{"compound": "bare β-Si3N4(0001)", "system": "reaction Ti(NMe2)3* → Ti(NMe2)2* + NMe2* (further dissociation; following Ti(NMe2)4 → Ti(NMe2)3* + NMe2*; the grafted Ti is bonded to three N of the surface), 1.50 nm² cell", "method": "r²SCAN+rVV10", "remark": "the saddle may be that of another motion", "saddle-point distance R(Ti···N) of the bond broken in the reaction [Å]": 2.94}